formula, system, theory, remark, E_ads of the molecule (negative = bound) [eV]
a-Si₃N₄ surface bearing 4.3 NH₂ groups and 4.3 NH groups per nm², "trihydrido(trimethylamine)aluminium adsorbed, lateral cell area: 1.16 nm²", HSE06-D3(BJ)//r2SCAN+rVV10, not checked against measurements; one patch of a glass that a learned potential made; the slab has a lower form, -1.21
"methyl-terminated amorphous SiO₂ with residual OH (2.8 Si-CH₃ and 1.4 OH per nm²), a model of SiOCH", "trichloro(propyl)silane adsorbed, lateral cell area: 1.45 nm²", optB88-vdW//r2SCAN+rVV10, not checked against measurements; one patch of a glass that a learned potential made; the slab may have a lower form, -0.89
clean (0001) facet of Ru, "tetrakis(dimethylamido)titanium adsorbed on a full inhibitor layer of bis(dimethylamino)dimethylsilane (bound by SiMe2(NMe2)2 → SiC6H17N2* + ½ H2; 1.9 per nm²), lateral cell area: 1.57 nm²", optB88-vdW//r2SCAN+rVV10, not checked against measurements, -0.84
clean (110) facet of W, "HfI4 adsorbed on a full inhibitor layer of butylphosphonic acid (bound by BuPO3H2 → PC4H10O3* + ½ H2; 5.4 per nm²), lateral cell area: 1.48 nm²", rev-vdW-DF2//r2SCAN+rVV10, not checked against measurements, -0.57